DFT results

Q: What does LAK on r²SCAN geometries give for an O atom (bonded to 3 In and 1 Ga; 3.68 Å from the defect) at an O vacancy (charge +2; the missing O was bonded to 2 In, 1 Ga and 1 Zn; nearest metals In at 2.0 Å, Zn at 2.1 Å, Ga at 2.3 Å, In at 2.8 Å and In at 2.8 Å) in amorphous InGaZnO4 (cooled at 3 K/ps) (remark: such values missed their lab check; a learned potential made the glass; includes a lasting rearrangement of the glass)?
A: The ¹⁷O C_Q is -2.46 MHz.